Calculated properties

## Mn2MgCl6 [C2/m], 2D slab, 1-layer
DFT (r2SCAN) results
remark: not the ground state
largest spin moment on one atom: 4.569 μB

## CaMg2MnSe4 [Fmmm]
MS0 results
largest spin moment on one atom: 4.423 μB